Formula; Symmetry; System; Functional; Result; lab value
rocksalt mercury(II) oxide; Fm-3m; -; r²SCAN+D3(BJ); "near-Fermi-level density of states (DOS, window half-width ≈ 0.2 eV) 0.368 states/eV per atom; average band velocity magnitude at EF 3.017 10⁵ m/s"; -
sphalerite-type cadmium selenide; -; [110] axis strained by +3%, remaining dimensions unchanged; DFT (r2SCAN); theoretical band-gap energy 0.92 eV; unstrained CdSe (zincblende, F-43m): band gap 1.7 eV (300 K)
tetragonal ordered K0.5Rb0.5AgSe; P4mm; -; PET-MAD-S 1.6 (machine-learned potential); atomic volume 27.4 Å^3/atom; -
monoclinic HfO2 (hafnia); C2/m; -; DFT (PBEsol); "lowest optical-branch frequency at the BZ center (negative for an imaginary mode) 74.22 cm-1; mean phonon thermal conductivity κph at a temperature of 300 K 9.501 W/(m K); κl,avg (300 K, no isotope scattering) 9.524 W/(m K)"; HfO2 (monoclinic, P21/c): thermal conductivity 1.14 W/(m K)
tetragonal V3Pd2; I4/mmm; -; r²SCAN+SOC; atomic volume 13.9 Å^3/atom; -
half-Heusler ErPtBi; -; +2% equibiaxial strain in (001); hybrid DFT (HSE06); theoretical band-gap energy 0.00 eV; -
tetragonal LiY2AuO2Te2; P-4m2; uniaxial strain ε = +1.6% along [100]; DFT (r2SCAN); atomic volume 19.9 Å^3/atom; -
Mg2PbSe4; I-42m; -; hybrid DFT (HSE06); B0 23 GPa; -